Computed values

crystal, symmetry, method, volume [Å³/atom]
BiSiAsO5, P-1, r²SCAN, 18.1
KYGeS3, P21/m, r²SCAN+rVV10, 24.7
FeMnScSi2Ta, Pmc21, r²SCAN, 14.7
In31CmO48, R-3, r²SCAN, 13.2